{"formula": "bismuth manganese vanadium oxide BiMnVO5", "sg": "P-1, #2", "case": "at 300 K", "xc": "r2SCAN+U", "phonon frequency below which 50% of the heat is carried [cm^-1]": 37, "phonon frequency below which 90% of the heat is carried [cm^-1]": 153}
{"formula": "Sc2Te3", "sg": "Fddd", "case": "at 600 K", "xc": "r2SCAN+rVV10", "phonon frequency below which 50% of the heat is carried [cm^-1]": 35, "phonon frequency below which 90% of the heat is carried [cm^-1]": 82}